DFT results

When the reaction N2H4* → NH2NH* + H* on Ru(0001) precovered with 2.9 PF3 per nm² (1.02 nm² cell) is calculated with r2SCAN+rVV10//rev-vdW-DF2 (remark: not checked against measurements), the ΔE_r (each adsorbed species calculated separately) is -0.64 eV.

When a single In adatom on Si(111), with one F on each top Si atom is calculated with DFT-PBEsol (remark: the same calculation in r2SCAN+rVV10 missed its lab check on barriers; an idealized termination), the adatom migration barrier for hopping in the most favorable direction is 0.121 eV.

We ran B3LYP-D4/C-PCM with 12 explicit outer waters on [Ru(C3H2O4)2(H2O)2]²⁻ in aqueous solution (octahedral, singlet, ligand bound by 4 carboxyl O; ligand, in any protonation state: malonate) and found that its mean Ru–O_carboxyl distance is 2.091 Å, its ⟨r(Ru–OH2)⟩ is 2.164 Å, its no. of H-bonds donated to outer H₂O is 3 and its number of H-bonds accepted by the solute from the outer waters is 10.

We ran PBEsol on rescaled r2SCAN geometries on Cl bound to the Mo vacancy in molybdenum phosphide (P-6m2, No. 187) (Cl next to 2 Mo and 6 P, including the vacancy's formation, Cl taken from Cl2 gas, removed Mo referred to the pure element) (remark: not checked against measurements) and found that its solution energy without ZPE correction is 4.94 eV and its dissolution energy with r2SCAN zero-point correction is 4.98 eV.

When the TiN/Al0.67Sc0.33N/TiN stack in short circuit ((0001)-oriented wurtzite film, Ti-terminated (111) electrodes) (8 cation planes thick, ordered alloy with zigzag chains of the rarer cation, rock-salt TiN strained to fit the film, single domain, with Y in place of all the outermost cations at its top interface) is calculated with r2SCAN+rVV10 (remark: not checked against measurements; the electrode is strained by up to 5.6%; an interface reacted; carriers spilled into the film in r2SCAN+rVV10, so barriers and fields reflect a pinned band edge, not the interface; such voltages were far off in lab checks, mostly with the wrong sign), the top-minus-bottom electron barrier asymmetry at D = 0, expressed as a voltage is -1.08 V.

When a C atom (bonded to 2 O and C, and to O of the surface) of intact adsorbed acetic acid on clean α-Al2O3(1-102) (coverage 0.82 per nm²) is calculated with r2SCAN+rVV10 (remark: at best metastable, as a reacted form is lower), the distance from C to its nearest bonded O neighbour is 1.29 Å, the longest C–O bond length is 1.55 Å, the C–C bond length is 1.50 Å, the C(adsorbate)-O(surface) bond distance is 1.51 Å and the perpendicular height above the outermost heavy atom of the adsorbate-free substrate is 1.4 Å.

We ran HISS on oxygen vacancy with incorporated chlorine near the interface between amorphous HfO2 and the amorphous SiO2 beneath it (2.7 Å into the amorphous HfO2 from interface 1) (remark: one site in one model; a metastable level in HSE06; the glass itself may hold the carrier; the same calculation in HSE06 missed its lab check) and found that its thermodynamic charge-state transition energy (+2/+1) measured from the valence band top of amorphous HfO2 is 0.94 eV, its thermodynamic charge-state transition energy (-1/-2) measured from the valence band top of amorphous HfO2 is 5.86 eV and its thermodynamic charge-state transition energy (-2/-3) measured from the valence band top of amorphous HfO2 is 5.82 eV.

We ran DD-r2SCAN on N on O's site in HfZrO4 (Pc) (on the O site with 2 Hf + 1 Zr neighbours at a mean 2.11 Å, net spin 1 μB at charge +2 and 0 μB at charge +1, in a metastable form at charge +1) (remark: the host also self-traps holes; such barriers missed their lab check, and real ones can be far lower) and found that its E_b,p (classical, CC diagram, q = +1 before capture) is 0.33 eV and its E_b (Marcus), hole capture, q = +1 is 0.33 eV.